Relaxed structures from a DFT study of the aqueous equilibrium [Ta(H3SiO4)2(OH)3(H2O)] ⇌ [Ta(H3SiO4)2(OH)4]⁻ + H⁺; ligand, in any protonation state: silicate

They can include metastable forms and fragments. Learned potentials proposed many of the starting structures.

A dissolved species (10 H, 12 O, 2 Si and 1 Ta atoms, charge -1, singlet), relaxed in B3LYP-D4 in a continuum of water:
25
pbc="F F F"
Ta 1.26 0.401 -0.593
O -0.055 1.328 0.599
Si -0.643 1.306 2.107
O 0.53 0.733 3.102
O -1.015 2.8 2.688
O -2.024 0.428 2.192
O -2.247 -1.69 0.46
Si -1.248 -1.909 -0.838
O 0.175 -1.271 -0.437
O -1.801 -1.167 -2.19
O -1.227 -3.534 -1.068
O 0.113 0.685 -2.246
O 2.17 2.066 -1.082
O 2.646 -0.734 -1.445
O 2.286 0.219 1.14
H 1.327 0.467 2.573
H -1.835 3.211 2.377
H -2.111 -0.348 1.591
H -3.131 -2.087 0.45
H -0.836 -3.877 -1.885
H -1.224 -0.382 -2.405
H 0.159 1.51 -2.749
H 2.096 2.552 -1.915
H 3.543 -0.39 -1.566
H 3.093 -0.315 1.14

A dissolved species (10 H, 12 O, 2 Si and 1 Ta atoms, charge -1, singlet), relaxed in B3LYP-D4 in a continuum of water:
25
pbc="F F F"
Ta -1.319 1.158 0.443
O -1.272 -0.823 -0.059
Si -0.549 -2.169 0.425
O 0.109 -1.975 1.914
O -1.533 -3.476 0.581
O 0.608 -2.501 -0.722
O 0.176 1.443 -0.862
Si 1.653 0.99 -1.296
O 2.257 2.146 -2.292
O 2.507 0.887 0.12
O 1.726 -0.43 -2.102
O -2.809 1.258 -0.856
O 0.15 0.727 1.798
O -1.365 3.116 0.684
O -2.505 0.9 1.985
H 1.174 -3.278 -0.599
H 3.114 1.995 -2.718
H 3.322 0.365 0.146
H -1.899 -3.868 -0.226
H 1.359 -1.224 -1.64
H -2.189 0.765 2.889
H 1.06 0.832 1.464
H 0.213 -1.004 2.105
H -0.853 3.705 0.112
H -3.137 0.46 -1.294

A dissolved species (10 H, 12 O, 2 Si and 1 Ta atoms, charge -1, singlet), relaxed in B3LYP-D4 in a continuum of water:
25
pbc="F F F"
Ta -0.085 -1.611 -0.453
O 1.6 -0.556 -0.6
Si 2.331 0.745 0.026
O 1.872 0.867 1.6
O 1.976 2.13 -0.776
O 3.954 0.54 -0.112
O -1.102 0.089 -0.881
Si -1.727 1.409 -0.217
O -1.825 1.206 1.408
O -0.728 2.663 -0.626
O -3.201 1.847 -0.793
O -0.24 -2.122 -2.34
O -0.144 -0.893 1.51
O 1.051 -3.162 -0.01
O -1.723 -2.602 0.025
H -0.94 3.554 -0.307
H 4.529 1.31 0.005
H 1.031 2.41 -0.748
H -3.968 1.312 -0.538
H -1.247 0.444 1.684
H -2.099 -2.607 0.916
H -0.778 -1.635 -2.98
H 1.14 0.225 1.804
H -0.326 -1.55 2.197
H 0.647 -4.015 0.205

A dissolved species with 12 outer waters (34 H, 24 O, 2 Si and 1 Ta atoms, charge -1, singlet), relaxed in B3LYP-D4 in a continuum of water:
61
pbc="F F F"
Ta 1.271 0.379 -0.166
O -0.11 1.078 1.172
Si -0.625 0.614 2.643
O 0.653 -0.015 3.46
O -1.207 1.851 3.538
O -1.86 -0.475 2.542
O -2.061 -2.486 0.622
Si -1.022 -2.123 -0.584
O 0.288 -1.347 -0.05
O -1.824 -1.1 -1.597
O -0.552 -3.504 -1.343
O 0.05 0.709 -1.75
O 1.97 2.191 -0.545
O 2.635 -0.581 -1.229
O 2.419 0.169 1.442
H 1.462 -0.026 2.883
H -2.049 2.276 3.228
H -1.836 -1.216 1.893
H -2.009 -3.363 1.105
H 0.359 -3.419 -1.745
H -1.222 -0.327 -1.832
H 0.116 1.55 -2.243
H 1.599 2.722 -1.284
H 3.591 -0.348 -1.221
H 3.299 -0.276 1.444
O -3.842 0.54 -0.743
H -3.195 -0.135 -1.065
H -4.492 0.643 -1.453
O -2.153 2.609 0.025
H -1.371 2.103 0.345
H -2.766 1.922 -0.328
O -1.549 4.623 -1.683
H -2.284 4.71 -2.309
H -1.816 3.888 -1.069
O -4.469 0.347 1.985
H -3.595 0.012 2.284
H -4.368 0.377 1.008
O 0.598 3.308 -2.668
H 0.927 3.659 -3.508
H -0.174 3.873 -2.404
O 4.61 2.7 -0.275
H 3.628 2.573 -0.369
H 4.831 3.425 -0.878
O -1.921 -4.822 1.873
H -2.802 -5.158 2.1
H -1.605 -5.393 1.127
O 4.888 -1.056 1.404
H 5.194 -0.652 0.557
H 5.479 -0.699 2.084
O 1.939 -3.021 -2.257
H 2.011 -2.941 -3.22
H 2.211 -2.133 -1.902
O -3.472 2.917 2.46
H -3.043 2.988 1.575
H -3.982 2.078 2.377
O 5.291 0.192 -0.992
H 5.993 0.125 -1.656
H 5.162 1.159 -0.804
O -0.89 -6.032 -0.34
H -1.53 -6.509 -0.889
H -0.775 -5.155 -0.778

A dissolved species with 12 outer waters (34 H, 24 O, 2 Si and 1 Ta atoms, charge -1, singlet), relaxed in B3LYP-D4 in a continuum of water:
61
pbc="F F F"
Ta 1.046 0.161 -0.309
O -0.41 1.101 0.78
Si -1.105 0.824 2.224
O 0.011 0.138 3.214
O -1.591 2.208 2.959
O -2.456 -0.095 2.091
O -2.488 -2.438 0.534
Si -1.297 -2.32 -0.58
O -0.022 -1.493 -0.036
O -1.931 -1.478 -1.845
O -0.806 -3.826 -1.019
O -0.017 0.291 -2.031
O 1.85 1.88 -0.869
O 2.456 -0.981 -1.096
O 2.028 0.134 1.42
H 0.885 0.058 2.75
H -2.306 2.74 2.515
H -2.447 -0.92 1.556
H -2.463 -3.17 1.217
H 0.141 -3.831 -1.339
H -1.291 -0.748 -2.113
H 0.112 1.064 -2.616
H 1.54 2.332 -1.685
H 3.417 -0.784 -1.027
H 2.881 -0.34 1.561
O 0.256 3.617 4.464
H -0.41 3.125 3.931
H 0.626 2.949 5.06
O 1.774 -3.55 -1.758
H 2.04 -2.619 -1.534
H 1.935 -3.636 -2.71
O -1.661 4.089 -2.622
H -2.312 4.038 -3.338
H -1.987 3.454 -1.931
O -1.253 -6.073 0.494
H -1.876 -6.652 0.03
H -1.096 -5.317 -0.122
O -2.46 -4.423 2.298
H -2.025 -5.12 1.743
H -1.844 -4.258 3.029
O -2.426 2.359 -0.677
H -3.018 1.621 -0.968
H -1.644 1.915 -0.271
O -3.433 3.576 1.547
H -3.174 3.173 0.678
H -4.334 3.263 1.714
O 5.11 -0.271 -0.717
H 5.006 0.718 -0.688
H 5.861 -0.457 -1.299
O 4.482 2.339 -0.463
H 3.506 2.229 -0.618
H 4.783 2.945 -1.156
O -4.025 0.25 -1.389
H -3.348 -0.442 -1.582
H -4.498 0.379 -2.225
O 4.434 -1.18 1.769
H 4.83 -0.896 0.911
H 4.977 -0.757 2.451
O 0.636 2.772 -3.188
H -0.182 3.321 -3.072
H 1.014 3.013 -4.046
